Calculated properties

## α-GaN, Cd dopant on a Ga site, charge 0, spin 1/2, about Cs symmetry, nucleus: Ga with 4 N at 1.92 to 1.96 Å, 5.17 Å from the atom with the most spin, mean of 2 alike
PBEsol on HSE06 geometries results
remark: the isotropic part lacks core polarization
isotropic ⁶⁹Ga hyperfine coupling a: -11.6 MHz
axial ⁶⁹Ga hyperfine coupling b (A∥ = a + 2b): 2.56 MHz